- Li3La3Sb4 [I-43d]: r²SCAN shear modulus 33 GPa, Young's modulus 80 GPa
- Ni7RhCu7Zn13Ge4 [P4mm]: r²SCAN+rVV10 volume 12 Å³ per atom
- La2AlVO6 [C2/m]: HSE06 calculated band gap 2.8 eV
- SiSe (silicon monoselenide) [Pnma], non-spin-polarized: r²SCAN formation energy 0.0 eV per atom
- (100) Ba3Sr9Bi4I4Br8 surface [P4/mmm]: r²SCAN surface energy 0.3 J/m²
- Zn2SiS4 [C2221]: HSE06 calculated least direct gap 3.76 eV
- Zr3Ta8C7 [R-3m], no spin: r²SCAN density 12.17 g/cm³, cohesive energy 8.12 eV/atom, states at Fermi level 0.417 per eV per atom
- ErCuO2 [R-3m]: r²SCAN bulk modulus 137 GPa
- Ba16Hf15TeO48 [R3m]: r²SCAN bulk modulus 166 GPa
- InSe2 [C2/m]: r²SCAN+rVV10 density 5.77 g/cm³, energy above competing phases 50 meV/atom, cohesive energy 3.18 eV/atom
- Na2Te2O7 [Imma]: HSE06 calculated band gap 2.7 eV
- Zn8P2SeS3Br2 [P-4]: HSE06 calculated band gap with spin-orbit coupling 2.68 eV, density 4.31 g/cm³, energy above competing phases 16 meV/atom
- SnP2N4 [Pna21], (120) surface: r²SCAN+rVV10 (remark: perhaps lowered by a distortion) surface energy 1.4 J/m²
- Ti2RuIr2GeSi [Cc]: r²SCAN shear modulus 107 GPa, Young's modulus 276 GPa
- SrHfSiO5 [C2/c]: r²SCAN+U ΔSCF, scaled to measurement estimated energy of Ce³⁺'s lowest 4f-5d absorption 3.67 eV
- RbY18Au38 [P4/mmm]: r²SCAN volume 22 Å³ per atom
- NiCu2Al3 [P-3m1]: revTPSS volume 12 Å³ per atom
- (0001) YPtAs surface [P63/mmc]: r²SCAN work function 2.2 eV
- Co5Ni3 [Cmmm]: r²SCAN volume 11 Å³ per atom
- Ba2ZrNbO6 [P-6m2]: DD-r²SCANH with spin-orbit coupling excess of the least direct gap over the band gap by DD-r2SCANH 0.58 eV
- ε-ZrH2 [I4/mmm], (101) surface: r²SCAN surface energy 1.4 J/m²
- Zr4Fe6AlSi [P-3m1]: r²SCAN density 6.99 g/cm³, energy above competing phases -1 meV/atom, cohesive energy 5.30 eV/atom, states at Fermi level 0.48 per eV per atom
- Mn2TaWN4 [Pmmn]: r²SCAN density 10.81 g/cm³, energy above competing phases 42 meV/atom, cohesive energy 5.97 eV/atom, states at Fermi level 0.32 per eV per atom
- (101) AgNi2O4 surface [P2/m]: r²SCAN surface energy 0.5 J/m²